{"formula": "AlGa₂BP₄", "sg": "R3m, no. 160", "case": "under biaxial strain of -0.75% in the (11-20) plane", "xc": "HSE", "calculated direct band gap [eV]": 1.622}
{"formula": "Ni₃Hf₅", "sg": "P4/mmm, no. 123", "xc": "HSE", "average volume per atom [Å^3/atom]": 18}
{"formula": "PdZrTe₄", "sg": "P-3m1, no. 164", "xc": "PET-OMat-S (machine-learned potential)", "remark": "without LO-TO splitting", "ω_max(Γ) [cm⁻¹]": 218}
{"formula": "InZnSr₄", "sg": "P4/mmm, no. 123", "xc": "GGA-PBEsol", "product of resistivity and electron mean free path in the ab plane [10⁻¹⁶ Ω m²]": 20.92, "c-axis resistivity scaling figure of merit (ρ0λ) [10⁻¹⁶ Ω m²]": 30.79, "polycrystalline Poisson's ratio ν (Hill average)": 0.210, "isotropic aggregate VP [km s⁻¹]": 3.135, "vt (polycrystal) [km s⁻¹]": 1.899, "Debye temperature ΘD from the average sound velocity [K]": 187.5}